Crystal, Symmetry, System, Method, Remark, Result
hafnia, No. 29, "pair made of O-site N and Hf-site Si, lowest-energy configuration for each charge state", HSE06, a charge isn't stable at this strain; not checked against measurements, ε(+3/+1) − E_VBM at +2% biaxial (001) strain 2.249 eV
β-silicon nitride, No. 176, "Si-site B, lowest-energy configuration for each charge state", HSE06, the supercell may bias an open shell's anisotropy; it may have changed its form; not checked against measurements, ε(0/-1) − E_VBM at +2% biaxial (001) strain 1.141 eV
IGZO, No. 10, "pair made of Zn-site Li and In-site W, ordered cation arrangement, most stable geometry at each charge q", HSE06, the supercell may bias an open shell's anisotropy; its two charges lie on unlike sites or axes; it may have changed its form; not checked against measurements, ε(+2/+1) − E_VBM at +2% biaxial (001) strain 2.324 eV
4H-silicon carbide, -, "Si-site Cr, lowest-energy configuration for each charge state", HSE06, its two charges lie on unlike sites or axes; a charge isn't stable at this strain; not checked against measurements, "ε(+1/0) − E_VBM at +2% biaxial (001) strain -0.149 eV; (+1/0) charge transition level above the VBM at +1% strain under uniaxial stress along [100], most favorable defect orientation -0.006 eV"